Calculated properties

Within r²SCAN, Ta5Al3 (Cmmm, orthorhombic) is found to have a calculated band gap of 0.0 eV.
Within HSE06, Ca4Sn3GeN8 (R-3m, rhombohedral) is found to have a calculated band gap of 2.6 eV.
Within HSE06, Na2MnCr2Se6 (C2/m, monoclinic) is found to have a calculated band gap of 0.3 eV.
Within r²SCAN, Ba3YSn2O9 (P-3m1, trigonal) is found to have a calculated band gap of 0.0 eV.
Within HSE06, C17H12F12N12 (I-4, tetragonal) is found to have a calculated band gap of 6.3 eV.
PdPtCuIn (F-43m) was studied in r²SCAN, where its calculated band gap equals 0.0 eV.
Within r²SCAN, Sr2Co2Ge2N (C2/m) is found to have a calculated band gap of 0.0 eV.
LiSrCuO2 (P2/c, monoclinic) was studied in HSE06, where its calculated band gap equals 3.5 eV.
Within HSE06, Ca2N2Cl (C2/c) is found to have a calculated band gap of 0.0 eV.
Y6SnS4 (Cmcm, orthorhombic) was studied in HSE06, where its calculated band gap equals 0.0 eV.
Mn2Br3F (C2/m, monoclinic) was studied in HSE06, where its calculated band gap equals 4.4 eV.
Within r²SCAN, dicesium potassium hexacyanoferrate(III) (P21/c, monoclinic) is found to have a calculated band gap of 1.0 eV.